DFT results

Q: What does r2SCAN meta-GGA give for aluminum oxybromide (AlOBr) in No. 59?
A: The net magnetization is 0.00 Bohr magnetons per atom.

Q: What does r2SCAN meta-GGA give for Th2Re3Al in No. 194?
A: The net magnetization is 0.00 Bohr magnetons per atom.

Q: What does r2SCAN meta-GGA give for ordered Rb0.5K0.5NaO in No. 51?
A: The net magnetization is 0.00 Bohr magnetons per atom.

Q: What does HSE06 hybrid DFT give for Al2Si2O7 in No. 162?
A: The net magnetization is 0.00 Bohr magnetons per atom.